{"formula": "(11-20)-oriented rhombohedral Al4CuTi2 surface", "sg": "R3m", "case": "7.0 Å thick film", "xc": "r2SCAN", "surface energy [J/m²]": 1.4}
{"formula": "monoclinic AgAuS2", "sg": "P21/c", "xc": "HSE06", "lattice constant a [Å]": 6.295, "lattice constant b [Å]": 8.922, "lattice constant c [Å]": 6.469, "β of the conventional cell [°]": 109.6}
{"formula": "elpasolite BiCl6Cs2Na", "case": "I-on-Cl substitution, sublattice concentration 1/18", "xc": "SevenNet-0 (machine-learned potential)", "substitution energy [eV]": 1.0}
{"formula": "(010)-oriented orthorhombic AsCoHf surface", "sg": "Pnma", "case": "9.4 Å thick film", "xc": "PBEsol", "surface energy [J/m²]": 2.3}
{"formula": "cubic Au4Mg3Sn", "sg": "Im-3m", "case": "Ga-on-Sn substitution, sublattice concentration 1/4", "xc": "PET-OMAD-S (machine-learned potential)", "substitution energy [eV]": -0.3}
{"formula": "Ru7Rh2Ni", "sg": "P3m1", "xc": "r2SCAN", "density of states within about 0.4 eV of the Fermi level [states/eV per atom]": 1.008}
{"formula": "monoclinic Cl4GaOTa", "sg": "C2", "case": "two-dimensional structure, 2L", "xc": "rVV10", "calculated band gap [eV]": 2.0}
{"formula": "trigonal AuCu3Sn4", "sg": "P-3m1", "case": "neutral Cu-on-Au antisite, supercell size: 48 atoms", "xc": "PBEsol", "density of states within about 0.4 eV of the Fermi level [states/eV per atom]": 0.341}
{"formula": "tetragonal CoIn2Sc3", "sg": "P4/mmm", "case": "neutral missing In atom, 24-site supercell, all Δμ = 0 relative to the elemental phases", "xc": "HSE06", "remark": "doubtful: it includes the strain energy of another functional's geometry", "formation energy [eV]": 2.2}
{"formula": "trigonal F2O6P2Zr", "sg": "P-3m1", "case": "two-dimensional structure, layer number N = 1", "xc": "rev-vdW-DF2", "ionization potential [eV]": 8.2}
{"formula": "Chevrel phase CaMo6S8", "case": "P-on-S substitution (next to 1 Ca and 3 Mo), sublattice concentration 1/16", "xc": "LDA", "density of states within about 0.4 eV of the Fermi level [states/eV per atom]": 0.540}
{"formula": "Ga4SeS3", "sg": "C2/m", "case": "sheet, 1 layer", "xc": "r2SCAN+D3(BJ)-ATM", "electron affinity [eV]": 3.5}
{"formula": "tetragonal InIr4Y5", "sg": "P4/mmm", "case": "neutral missing Ir atom (8-fold site), supercell size: 40 atoms", "xc": "PBEsol", "density of states within about 0.4 eV of the Fermi level [states/eV per atom]": 0.531}
{"formula": "(001)-oriented orthorhombic NaP surface", "sg": "P212121", "case": "10.0 Å thick film", "xc": "TASK", "ionization potential [eV]": 2.2}
{"formula": "cubic Ga2NSc6", "sg": "Fm-3m", "xc": "PBEsol", "remark": "without LO-TO splitting", "highest zone-center phonon frequency [cm⁻¹]": 525}
{"formula": "(110)-oriented tetragonal Pb2S3SeSn2 surface", "sg": "P4mm", "case": "14.7 Å thick film", "xc": "LDA", "ionization potential [eV]": 4.4}